Computed values

Q: What does r²SCAN give for the (101̄0) surface of YMgAl [P6̄2m]?
A: The adsorption energy of whole H2 in r2SCAN is -0.32 eV.

Task: estimate the r²SCAN result for the (1 1 0) surface of ZrB₁₂ [Fm3̄m].
Answer: adsorption energy of whole H2 in r2SCAN -0.47 eV

Task: estimate the r²SCAN result for the (112̄0) surface of Ti₃C₂P [P6₃/mmc].
Answer: adsorption energy of whole H2 in r2SCAN -0.34 eV

Q: What does r²SCAN give for the (1 3 0) surface of Ag₂ZnIn₂S₅ [C222₁]?
A: The adsorption energy of whole H2 in r2SCAN is -0.08 eV.

Task: estimate the r²SCAN result for the (1 3 0) surface of Hf₃AlN [Cmcm].
Answer: adsorption energy of whole H2 in r2SCAN -0.54 eV

Q: What does r²SCAN give for the (010) surface of Ag2HgGeSe3S [Cm]?
A: The adsorption energy of whole H2 in r2SCAN is -0.05 eV.

Task: estimate the r²SCAN result for the (0001) surface of HfTa3C2 [P-3m1].
Answer: adsorption energy of whole H2 in r2SCAN -0.62 eV

Task: estimate the r²SCAN result for the (1 0 0) surface of YPS [Pnma].
Answer: adsorption energy of whole H2 in r2SCAN -0.18 eV

Task: estimate the r²SCAN result for the (010) surface of TiNb2C3 [Immm].
Answer: adsorption energy of whole H2 in r2SCAN -0.15 eV

Task: estimate the r²SCAN result for the (011̄5) surface of Zr₄Al₂S [R3̄m].
Answer: adsorption energy of whole H2 in r2SCAN -0.24 eV

Q: What does r²SCAN give for the (0 1 0) surface of Y₂HfN₃ [Immm]?
A: The adsorption energy of whole H2 in r2SCAN is -0.11 eV.

Task: estimate the r²SCAN result for the (1 3 0) surface of LaGeBi [Cmcm].
Answer: adsorption energy of whole H2 in r2SCAN -0.22 eV